Calculated properties

Task: estimate the r2SCAN result for Ba3MgAg3 (C2/m).
Answer: ⟨V_Bader⟩(Ba) 34.1 Å^3, ⟨V_Bader⟩(Mg) 15.3 Å^3 and ⟨V_Bader⟩(Ag) 41.0 Å^3

Q: What does r2SCAN+rVV10 give for Pd₂AuTe₄ (C2/m, #12)?
A: The Pd 4d electron count per atom (filled states) is 9.2, the occupied Pd 4d band centre relative to EF is -3.60 eV, the Au 5d electron count per atom (filled states) is 9.6, the occupied Au 5d band centre relative to EF is -5.05 eV, the Te 5s electron count per atom (filled states) is 1.9 and the occupied Te 5s band centre relative to EF is -11.84 eV.

Q: What does r2SCAN give for Sc₂MgZrN (P4/mmm, #123)?
A: The ε2 at 3 eV excluding the intraband (Drude) term is 11 and the ε2 at 5 eV excluding the intraband (Drude) term is 6.9.

Q: What does r2SCAN give for SrGeOS₂ (P2₁2₁2₁, #19)?
A: The bulk modulus divided by modulus of rigidity is 1.51, the longitudinal acoustic velocity is 4.09 km s⁻¹, the sound velocity vT (shear mode) is 2.42 km s⁻¹, the mean sound velocity vm is 2.68 km s⁻¹, the Debye characteristic temperature is 280 K and the minimum lattice contribution to the thermal conductivity is 0.61 W/(m·K).

Q: What does r2SCAN+U give for Sr₃Fe₂TeO₉ (P-3m1, #164)?
A: The ΔE_hull is 0.0 meV/atom, the calculated density is 5.78 g/cm³ and the energy of formation including the spin-orbit interaction is -2.346 eV/atom.

Q: What does r2SCAN+SOC give for ScFeNiGe₂ (I-4m2, #119)?
A: The magnetocrystalline anisotropy constant is -1.08 MJ/m³ and the magnetic anisotropy ΔE is -0.51 meV per magnetic atom.

Q: What does r2SCAN give for Ca₂Au₃Ga₄Sn (P-4m2, #115)?
A: The Ca 3d partial density of states at the Fermi level per eV per Ca atom is 0.31, the Au 5d partial density of states at the Fermi level per eV per Au atom is 0.088, the Ga 4s partial density of states at the Fermi level per eV per Ga atom is 0.048, the Ga 4p partial density of states at the Fermi level per eV per Ga atom is 0.41, the Sn 5s partial density of states at the Fermi level per eV per Sn atom is 0.053 and the Sn 5p partial density of states at the Fermi level per eV per Sn atom is 0.23.

Q: What does r2SCAN+U give for TiGeVO6 (P42nm)?
A: The net magnetization is 0.0 μB/atom.